{"formula": "low quartz (silica)", "case": "(Sn_Si + H_i) complex, q = 0, S = 1/2, approximately C1 symmetry", "xc": "PBEsol on HSE06 geometries", "total hydrogen spin population [electrons]": 0.00, "total oxygen spin population [electrons]": 0.53, "total silicon spin population [electrons]": 0.02, "total tin spin population [electrons]": 0.45}
{"formula": "ordered Hf0.5Zr0.5O2", "sg": "Pc, no. 7", "case": "(H_i + O_i) complex, polar orthorhombic phase, alternating Hf/Zr (001) layers, charge state 0, S = 1/2, approximately C1 symmetry", "xc": "r²SCAN on HSE06 geometries", "remark": "this charge is never the stable one", "total hydrogen spin population [electrons]": 0.00, "total hafnium spin population [electrons]": -0.01, "total oxygen spin population [electrons]": 1.02, "total zirconium spin population [electrons]": -0.01}
{"formula": "monoclinic ZrO2", "sg": "P21/c", "case": "interstitial H next to interstitial H, charge -1, spin 1/2, about C1 symmetry", "xc": "PBEsol on HSE06 geometries", "remark": "this charge is never the stable one", "total hydrogen spin population [electrons]": 0.02, "total oxygen spin population [electrons]": 0.30, "total zirconium spin population [electrons]": 0.68}
{"formula": "Si2N2O", "sg": "Cmc21", "case": "vacancy of Si next to interstitial H, charge -2, spin 1/2, about C1 symmetry", "xc": "r²SCAN on HSE06 geometries", "total hydrogen spin population [electrons]": 0.00, "total nitrogen spin population [electrons]": 0.96, "total oxygen spin population [electrons]": 0.02, "total silicon spin population [electrons]": 0.02}
{"formula": "periclase (magnesium oxide)", "case": "(v_Mg + H_i) complex, q = 0, S = 1/2, near-C4v symmetry", "xc": "DD-PBE0 on HSE06 geometries", "remark": "HSE06, which gave the structure, may spread the hole too far", "total hydrogen spin population [electrons]": 0.00, "total magnesium spin population [electrons]": -0.01, "total oxygen spin population [electrons]": 1.01}
{"formula": "baddeleyite-type hafnium oxide", "case": "point defect H_i, q = 0, S = 1/2, approximately C1 symmetry", "xc": "hybrid DFT (HSE06)", "remark": "this charge is never the stable one", "total hydrogen spin population [electrons]": 0.61, "total hafnium spin population [electrons]": 0.06, "total oxygen spin population [electrons]": 0.34}
{"formula": "β-silicon nitride", "case": "point defect H_i, 0 charge state, spin 1/2, near-C3h symmetry", "xc": "DD-PBE0 on HSE06 geometries", "remark": "this charge is never the stable one", "total hydrogen spin population [electrons]": 0.81, "total nitrogen spin population [electrons]": 0.19, "total silicon spin population [electrons]": 0.00}